DFT results

Within DFT-r2SCAN, the fcc Rh(111) / 7.1 S atoms per nm² / fcc Rh(111) junction (listed from the bottom up, close-packed rows parallel, the two leads twinned) (remark: an idealized interface) is found to have a mean Bader charge of the interlayer's S atoms of -0.36 e and a minimum S-Rh distance of 2.28 Å.